According to DFT (r2SCAN), the (010) surface of Ge3Si13 in P1 has a γ_surf of 1.53 J m-2. At the DFT (r2SCAN) level, the (10-2) surface of RbCuHfTe3 in P21/m shows a γ_surf of 0.27 J m-2. According to DFT (r2SCAN), the (123) facet of Mn5Co6Si in Immm has a γ_surf of 2.45 J m-2. According to DFT (r2SCAN), the (12-32) facet of Cs8NaAu6 in R-3 (remark: perhaps lowered by a distortion) has a γ_surf of 0.17 J m-2. According to DFT (r2SCAN), the (310) facet of Zr2Ir in I4/mcm has a γ_surf of 1.94 J m-2. At the DFT (r2SCAN) level, the (0001) facet of Cu3Sc3Te8 in R-3m shows a γ_surf of 0.16 J m-2. At the r2SCAN+rVV10 level, the (0001) facet of 2H-cadmium(II) iodide in P-3m1 shows a γ_surf of 0.11 J m-2. At the DFT (r2SCAN) level, the (310) surface of CdZn4O5 in Cmc21 shows a γ_surf of 1.08 J m-2.